Calculated properties

## beta-Ga$_{2}$O$_{3}$ (#12), carbon incorporated on the oxygen sublattice paired with lithium incorporated on the gallium sublattice, charge +2, on the O site with 3 Ga at 1.84 to 1.94 Å, the O site with 4 Ga at 1.87 to 2.07 Å and the Ga site with 6 O at 1.94 to 2.08 Å, atom: Li with 4 O at 1.81 to 2.25 Å and 1 C at 2.39 Å, part of the defect
PBEsol ΔSCF on r²SCAN geometries results
remark: such values missed their lab check, which had only other elements
Li 1s core-level binding energy shift relative to substitutional Li on the Ga site in charge state -2: 2.04 eV

## alpha-GaN, lithium incorporated on the gallium sublattice paired with phosphorus incorporated on the nitrogen sublattice, charge -2, atom: Li with 3 N at 2.00 Å and 1 P at 2.23 Å, part of the defect
r²SCAN ΔSCF results
remark: such values missed their lab check, which had only other elements
Li 1s core-level binding energy shift relative to substitutional Li on the Ga site in charge state -2: 0.00 eV
Li 1s BE shift due to initial-state effects, relative to the Li-on-Ga defect at q = -2: 0.27 eV
final-state relaxation contribution to the Li 1s BE shift (reference: Li on the Ga sublattice at charge -2): -0.27 eV

## zinc-blende GaAs, zinc incorporated on the gallium sublattice paired with lithium in an interstitial position, charge 0, atom: Li with 4 As at 2.46 to 2.53 Å, 1 Zn at 2.79 Å and 5 Ga at 2.88 to 2.95 Å, part of the defect
r²SCAN ΔSCF results
remark: such values missed their lab check, which had only other elements; one k-point can split like atoms by about 0.3 eV
Li 1s core-level binding energy shift relative to substitutional Li on the Ga site in charge state -2: 2.71 eV
Li 1s BE shift due to initial-state effects, relative to the Li-on-Ga defect at q = -2: 2.59 eV
final-state relaxation contribution to the Li 1s BE shift (reference: Li on the Ga sublattice at charge -2): 0.12 eV

## monoclinic HfO$_{2}$, carbon incorporated on the oxygen sublattice paired with lithium in an interstitial position, charge +1, on the O site with 4 Hf at 2.14 to 2.25 Å, atom: Li with 5 O at 1.86 to 2.40 Å, 1 C at 2.26 Å and 5 Hf at 2.59 to 2.81 Å, part of the defect
r²SCAN ΔSCF results
remark: such values missed their lab check, which had only other elements
Li 1s core-level binding energy shift relative to substitutional Li on the Hf site in charge state -3: 1.04 eV
Li 1s BE shift due to initial-state effects, relative to the Li-on-Hf defect at q = -3: 1.78 eV
final-state relaxation contribution to the Li 1s BE shift (reference: Li on the Hf sublattice at charge -3): -0.74 eV